DFT results

With PBEsol, we obtain for the band of the As-H stretch of AsH2 bonded to Si (the lower in wavenumber of 2 such; one mode per cell) at the reacting site after the step AsH3(g) → AsH2* + H* (at the two atoms of one dimer (bare Si and bare Ge)) on clean Si(001)-2×1 (2.4 nm² cell) (remark: the product may have lower forms) a ⟨d⟩ of the stretching bonds of 1.542 angstrom.
Calculations on the band of the Si-O stretch of OH bonded to Si (mixed with the motion of the slab's own bonds; bend of OH bonded to Si; one mode per cell) at the reacting site after the step O-H* + O-SiCl3* → (O)2SiCl2* + HCl (earlier: SiCl4 binds at O-H and loses Cl as HCl) on a-SiO₂ with 4.1 surface OH sites per nm² (simulation cell of 1.5 nm²) with rev-vdW-DF2 (remark: one small patch, and a learned potential made the glass; the product may have lower forms) yield a ⟨d⟩ of the stretching bonds of 1.613 angstrom.